According to LDA, a neutral Cu vacancy defect in Ag7 Cu1 [I4/mmm] (32-atom cell, Ag-rich) (remark: doubtful: it includes the strain energy of another functional's geometry) has a defect formation enthalpy ΔHf of 1.20 eV.

According to r2SCAN, the (110) surface of In2GeTe [I-42d] (9.0 Å film) has an E_vac − E_CBM of 3.77 eV.

At the r2SCAN level, a (11-20)-oriented surface of Cl6 Cs1 Pb1 Tl1 [P312] (14.4 Å film) shows a γ_surf of 0.10 J/m^2.

According to HSE06, a (10-10)-oriented surface of Ir1 Sc1 Y1 [P-62m] (6.1 Å film) has a work function Φ of 2.99 eV.

At the PET-OMat-S (machine-learned potential) level, Cr1 Mo3 [P4/mmm] shows a C44 of 83.27 GPa, a VRH Poisson's ratio of 0.312, an aggregate compressional wave velocity VP of 6.263 km s⁻¹, a transverse sound velocity vt of the polycrystalline aggregate of 3.273 km s⁻¹ and a θD from elastic constants of 444.1 K.

At the HSE06 level, Se on the S site in a sheet of I1 S1 Y1 (1 in 12) (remark: doubtful: it includes the strain energy of another functional's geometry) shows a substitution energy E_sub of 0.40 eV.

According to r²SCAN+D3(BJ), a neutral Cd interstitial in Cd1 O6 Sn3 Zn2 [Pm] (24-atom cell) has a calculated largest spacing between adjacent energy levels near the Fermi level of 0.371 eV and a calculated ε(lowest unoccupied) − ε(highest occupied) of 0.371 eV.

According to GAM, a (11-20)-oriented surface of Au2 Pt1 [P-3m1] (5.7 Å film) (remark: doubtful: it includes the strain energy of another functional's geometry) has a γ_surf of 1.07 J/m^2.

According to PBEsol+DMFT, the (100) surface of FeIr2Ni [I-4m2] (7.3 Å film) has a max. long-lived d moment (PM state) of 2.632 μB and a largest instantaneous d-shell moment m_inst of 2.832 μB.

At the r2SCAN level, a neutral He interstitial in Mo3 Ta13 [Amm2] (32-atom cell) shows a largest atomic shift in the host crystal of 0.157 Å.

At the LDA level, a (11-20)-oriented film of As1 I1 Sr2 (about 9 Å thick (on the ordered crystal's own axes), with Sb for the outermost As) shows a VBM depth below vacuum of 3.95 eV.

At the r2SCAN level, Cd substituting for In (4-fold site) in MgZnIn4O8 [R3m] (12.5% Cd) shows a cell spin magnetic moment of 1 μB and a max. atomic spin moment ms of 0.148 μB.

According to HSE06, a neutral Cu interstitial in Ba1 O6 Pb1 Zr2 [Cm] (30-atom cell, from the pure elements) (remark: doubtful: it includes the strain energy of another functional's geometry) has a defect formation enthalpy ΔHf of 2.95 eV.

According to PET-OMat-S (machine-learned potential), Al2 C3 Ga1 Mn3 Sc6 [C2/m] has a formation enthalpy of -0.50 eV/atom.

At the PBEsol level, Cu1 Rh1 Ti6 [I4/mmm] shows a calculated energy band gap of 0.00 eV.

At the PET-OMat-S (machine-learned potential) level, Au substituting for Mg (13-fold site) in Mg6RhAg [C2/m] (1 in 24) (remark: doubtful: it relaxed to a cell whose proportions differ from the given one's by over 8%) shows a substitution energy E_sub of -0.64 eV.

At the PBEsol level, Nb1 Rh1 Ta1 Ti1 [P4mm] shows a formation enthalpy of -0.35 eV/atom.

According to HLE16, a neutral P vacancy defect (site 1 of 6) in Al1 B1 Ga1 P3 [P3m1] (48-atom cell) has a calculated largest spacing between adjacent energy levels near the Fermi level of 0.214 eV and a calculated ε(lowest unoccupied) − ε(highest occupied) of 0.214 eV.

At the PBEsol level, the (11-20) surface of CaZnAsH [R-3m] (10.2 Å film) shows a γ_surf of 0.74 J/m^2.

At the HSE06 level, a (0001)-oriented surface of Ge1 Sn1 [P63/mmc] (14.1 Å film, hydrogen-capped) shows a calculated lowest direct bandgap of 0.413 eV.

According to SevenNet-l3i5 (machine-learned potential), V2 W1 [P-3m1] has a Hill shear modulus of 35.15 GPa, a Young's modulus (Voigt–Reuss–Hill average) of 99.77 GPa, a C11 of 245.4 GPa, a C12 of 184.1 GPa, a C13 of 170.8 GPa and a C33 of 318.6 GPa.

According to r2SCAN, Ba4 Ir1 Sr5 [I4/mmm] has a density of electronic states g(E) within roughly 0.4 eV on either side of the Fermi level of 1.074 states/eV per atom.

At the PET-MAD-S 1.6 (machine-learned potential) level, P on the N site (site 1 of 3) in La1 Mg2 N4 Ta1 [Pmn21] (1 in 16) shows a substitution energy E_sub of 1.19 eV.

At the r2SCAN level, a neutral C interstitial in Cr3 Ge2 Hf1 [P63/mmc] (36-atom cell, from the pure elements) (remark: doubtful) shows a defect formation enthalpy ΔHf of 1.33 eV.